W₂Zr in Fd3̄m, #227, after r2SCAN structural relaxation by r2SCAN + Boltzmann transport with a constant mean free path (remark: not checked against measurements) → transverse ordinary magnetoresistance Δρ/ρ0 (three-axis mean, B × mean free path = 100 T·nm) 0.76 %, transverse ordinary magnetoresistance Δρ/ρ0 (three-axis mean, B × mean free path = 1000 T·nm) 26 %, longitudinal orbital MR ratio [ρ(B) − ρ(0)]/ρ(0) at Bℓ = 100 T nm, three-axis mean 0.13 %, longitudinal orbital MR ratio [ρ(B) − ρ(0)]/ρ(0) at Bℓ = 1000 T nm, three-axis mean 4.9 %